DFT results

| Formula | System | Theory | Remark | Energy change of the overall reaction per etched atom [eV] |
|---|---|---|---|---|
| fluorinated monoclinic HfO2(-111), with 18.3 F per nm² | reaction Hf* + 4 F* + 3 NH3(g) → Hf vacancy + HfF(NH2)3(g) + 3 HF(g) at a top Hf atom (originally bonded to 6 F; already out on the surface, 6.3 Å from its lattice site), in a rebuilt form of the surface, 1.31 nm² cell | r²SCAN+rVV10 | this method missed its lab check on which materials etch; the surface has many rebuilt forms, and lower ones may exist; the surface is metastable, as it has a lower form | 6.27 |